We ran optB88-vdW//r²SCAN+rVV10 on the reaction [C5H14NSi]* + MoO2Cl2 → Cl* + [C5H14NSi]MoO2Cl* at a full inhibitor layer of (dimethylamino)trimethylsilane (bound by SiMe3(NMe2) → SiC5H14N* + ½ H2; 2.0 per nm²) on clean Co(0001) (surface cell area 1.47 nm²) (remark: not checked against measurements; other bonds change too) and found that its reaction energy from the separated reactants to the adsorbed products is -2.98 eV.
When Ag at the Σ19 (331)[1-10] symmetric tilt grain boundary in fcc Cu (substitutional at Cu site, 0.9 solute atoms/nm²) is calculated with PBEsol + Landauer transport (remark: the same calculation in r2SCAN missed its lab check on pure metals' clean boundaries; may not be converged), the excess specific resistance relative to the clean boundary is 0.014 fΩ m², the specific resistance is 0.266 fΩ m², the mean electron reflectivity is 23.5 % and the Landauer G/A is 0.8850 ×10¹⁵ S/m².
We ran DFT (PBEsol) on the band of the symmetric C-H stretch of CH2 bonded to C and Zn (one mode per cell) at the reacting site after the step O-H* + ZnEt2 → O-ZnEt* + C2H6 on (-111) facet of monoclinic HfO2 hydroxylated to 2.3 terminal and 2.3 bridging OH sites per nm² (1.3 nm² surface cell) (remark: the product may have lower forms) and found that its bond length averaged over the stretching bonds is 1.105 Å.
We ran r²SCAN molecular dynamics on the recoil ejection of Cl from the surface of (101)-oriented α-cristobalite SiO2 with surface chlorine at an areal density of 4.9 × 10¹⁴ cm⁻² (Cl knocked outward at 0° to the surface normal, no atom higher, 1 Cl-Si bond to the substrate, 1.63 nm² supercell at 0 K) (remark: not checked against measurements; from the kinematics of one elastic head-on hit from behind, so not a sputtering threshold) and found that its min. He ion impact energy for threshold recoil is 16.1 eV, its min. Ne ion impact energy for threshold recoil is 6.35 eV, its min. Ar ion impact energy for threshold recoil is 5.89 eV, its min. Kr ion impact energy for threshold recoil is 7.03 eV, its min. Xe ion impact energy for threshold recoil is 8.77 eV and its incident e⁻ energy at the onset of ejection by direct momentum transfer is 87.4 keV.
When the gas-phase dissociative ionization e⁻ + BaMe2 → BaMe⁺ + CH3 + 2 e⁻ is calculated with PBE0-D3(BJ)//ωB97X-D3(BJ) (remark: not checked against measurements), the thermochemical threshold at 0 K is 6.63 eV.
When the reaction WCl(NH2)(g) → WCl(g) + NH2(g) is calculated with B2GP-PLYP-D3(BJ)//ωB97X-D3(BJ) (remark: not checked against measurements; a ground state's spin is unsure), the BDE(0 K) is 4.26 eV.
When a N-on-S substitution (NS) in 2H-MoS2 (P6_3/mmc) (dopant-favourable growth limit, (Δμ_N, Δμ_S) = (-1.03, -1.38) eV with respect to the elements) is calculated with r²SCAN+rVV10 with HSE06 band edges (remark: not checked against measurements), the formation energy in the 0 charge state with the Fermi level at the valence band maximum is 1.79 eV, the formation energy in the -1 charge state with the Fermi level at the valence band maximum is 1.94 eV and the formation energy for E_F in the middle of the band gap is 1.20 eV.
We ran r2SCAN meta-GGA on the N-H pair (N_Ge–H_i) in Ge (lowest-energy structure taken separately for each charge) and found that its lowest eigenvalue of the elastic dipole tensor in charge state 0 (positive for lattice expansion) is -10.4 eV, its median of the three elastic dipole tensor eigenvalues for the defect with charge 0 (positive when the crystal tends to expand) is -10.4 eV and its elastic dipole tensor, max. principal value (q = 0, > 0 for expansion) is 7.3 eV.